Computed values

1. ordered Mg0.875Cd0.0625Zn0.0625O (Pmmm): r²SCAN cadmium electric field gradient (Vzz) -7.79 ×10²¹ V/m², ηQ(Cd) 0.09, zinc electric field gradient (Vzz) -5.19 ×10²¹ V/m², ηQ(Zn) 0.45, modulus of the zinc nuclear quadrupole coupling e²Qq/h 15.3 MHz, highest nuclear quadrupole resonance frequency of zinc 4.43 MHz
2. double perovskite Sr2CuWO6: HSE06 calculated smallest direct gap 3.74 eV, calculated band gap with SOC 3.67 eV
3. Ba-Mg-Zn compound Ba3MgZn (Cmcm): r²SCAN Re εr at 633 nm wavelength -3.5, ε″(633 nm) 9.2
4. antifluorite Rb2O (Fm-3m): GW (G₀W₀@r²SCAN) calculated smallest direct gap 3.80 eV, spectral weight of the quasiparticle peak at the VBM 0.70, QP weight at the CBM 0.83, calculated band gap with SOC 3.12 eV, calculated lowest direct bandgap including spin-orbit interaction 3.79 eV
5. Mg-Zn-Ga compound Mg3Zn4Ga4 (Immm): r²SCAN volume-normalized absorption cross section of a small nanosphere in water (400–700 nm) 8.3 μm²/μm³, volume-normalized absorption cross section of a small nanosphere in water (700–1350 nm) 3.2 μm²/μm³
6. copper magnesium manganese oxide (CuMg30MnO32) (P4/mmm): r²SCAN+U calculated energy gap 0.59 eV
7. Ti-Ag-In compound Ti4AgIn3 (I4/mmm): r²SCAN number of electrons in occupied 3d states per Ti atom 2.9, band center ε_3d − EF of occupied Ti states -1.53 eV, number of electrons in occupied 4d states per Ag atom 9.7, band center ε_4d − EF of occupied Ag states -5.24 eV, number of electrons in occupied 5s states per In atom 1.1, band center ε_5s − EF of occupied In states -6.32 eV
8. CaCdAsH (R-3m): r²SCAN conduction-band effective mass 0.57 m0